Calculated properties

| crystal | symmetry | system | functional | shortest C-Cu interatomic distance [Å] |
|---|---|---|---|---|
| Cu | Fm-3m, cubic | Mo_Cu + C_i defect complex, 108-site supercell, pair separation 1.88 Å, 4 common host neighbors, C coordinated by 5 Cu | r2SCAN meta-GGA | 1.91 |